Calculated properties

Calculations on an O atom (neighbours Zn at 1.92 Å (which has 3 O), In at 2.10 Å (5 O), In at 2.12 Å (6 O); 2.68 Å from the defect) at interstitial H (charge -1; as H on metal; nearest metals Zn at 1.7 Å, Zn at 1.7 Å, In at 2.5 Å, Ga at 3.0 Å and Zn at 3.2 Å) in amorphous In-Ga-Zn oxide (In:Ga:Zn = 2:1:1) with r²SCAN ΔSCF (remark: not checked against measurements; a learned potential made the glass; usually not the lowest form at this charge; without the cell's charged background, about 0.2 eV higher per unit of positive charge) yield a core-level O 1s binding-energy shift (relative to its element's mean in the defect-free film) of -0.69 eV.
Calculations on ferroelectric t-PbTiO3(001) (P4mm) between (001)-oriented platinum plates with no voltage across them (17 cation planes with PbO outermost, ε_biaxial = -3%, Pt in the fcc structure strained to the film's in-plane cell, sharp-interface monodomain model) with PBEsol on r²SCAN+rVV10 geometries (remark: the same calculation in HSE06 missed its lab check; a band edge may be pinned at the Fermi level) yield an electron barrier (interface that the polarization points away from) of 1.46 eV, an electron barrier (interface that the polarization points toward) of 0.74 eV, a hole barrier (interface that the polarization points away from) of 0.27 eV and a hole barrier (interface that the polarization points toward) of 0.99 eV.
Calculations on the reaction Mo(C6H6)2* → Mo(cyclo[CCHCHCHCHCH])(C6H6)* + H* on Si-terminated Mo3Si(110) with optB88-vdW//rev-vdW-DF2 (remark: the same calculation in rev-vdW-DF2 missed its lab check; the barrier may be too low, as DFT didn't follow the whole path) yield an activation barrier from the adsorbed reactant of 0.70 eV and an energy of the transition state relative to the gas-phase reactant of -0.40 eV.
With PBE0-D3(BJ)/SMD//B3LYP-D4 with no outer waters, we obtain for the aqueous equilibrium [In(H2O)6]³⁺ + H2P2O7²⁻ ⇌ [In(H2P2O7)(H2O)5]⁺ + H2O (ligand, in any protonation state: pyrophosphate) (remark: the same calculation in ωB97M-V/SMD missed its lab check; the method's mean absolute error on like measurements is 8.8 log units) a log10 of the binding constant at 25 °C of 19.1.